r2SCAN meta-GGA predicts that L12 Tl$_3$Tm has a highest mode slope of 4.0 cm-1/GPa, a highest mode Gruneisen parameter of 2.20, a least Gruneisen parameter of modes from 50 cm-1 of 2.2 and a bulk modulus of 56 GPa.